[r2SCAN] Zn2MgCa5 [I4/mcm]: E_f = -0.15 eV/atom
[r2SCAN] Co2Na7RbO6 [C2/m]: E_f = -1.39 eV/atom
[r2SCAN] Rh2TmGe2 [I4/mmm]: E_f = -0.93 eV/atom
[r²SCAN+rVV10] BiPb3Pt [P4_2/mnm]: E_f = -0.16 eV/atom
[r2SCAN] PuBa2O3 [Cmc2_1]: E_f = -2.76 eV/atom
[r²SCAN+rVV10] C12H8O4N2 [P-1]: E_f = -0.32 eV/atom
[r2SCAN] YBS3 [P2_1/c]: E_f = -1.43 eV/atom
[r²SCAN+U] Na2UNbO6 [P4mm]: E_f = -2.92 eV/atom
[r²SCAN+rVV10] Rb2CsAt3 [P-3m1]: E_f = -1.53 eV/atom
[r2SCAN] CuPtRhTa [I-4m2]: E_f = -0.60 eV/atom
[r2SCAN] Au6CuMn2 [P4_2/mnm]: E_f = -0.21 eV/atom
[r²SCAN+rVV10] C14H20Cl2N2Na2O7S2 [C2]: E_f = -0.44 eV/atom
[r2SCAN] GaFeMn [Pnma]: E_f = -0.10 eV/atom
[r2SCAN] Sc2NiAs2 [P63mc]: E_f = -1.28 eV/atom
[r²SCAN+rVV10] TlBaCs2Sb2 [Pmc2_1]: E_f = -0.72 eV/atom
[r2SCAN] SrBi3Ru4O14 [C2]: E_f = -1.43 eV/atom